First-principles data

At the HSE06 level, GaGeTe [No. 12] (remark: doubtful: the result may owe much to the strain of another method's geometry) shows a calculated electronic band gap of 0.29 eV.